| Crystal | Symmetry | Theory | Result |
|---|---|---|---|
| ordered SrI1.5Br0.5 | C2/m | r2SCAN+rVV10 | ΔE_f -2.05 eV per atom |
| Sr2AgAu4Si3 | P-4m2 | r2SCAN | L* 80; a* coordinate in CIELAB color space -1; CIELAB b* -1; CIELAB chroma 2 |
| La6AuSi2 | Immm | r2SCAN | total spin moment (SOC included) 0.49 μB per formula unit |
| Au4Zn2In | R-3m | r2SCAN | ħω_p 7.35 eV; root-mean-square Fermi velocity 12.0 ×10⁵ m/s; bulk resistivity × electron mean free path 11.3 ×10⁻¹⁶ Ω m²; lowest free-carrier plasma energy 6.54 eV; ħω_p (max) 7.73 eV; best-axis ρλ 10.4 ×10⁻¹⁶ Ω m² |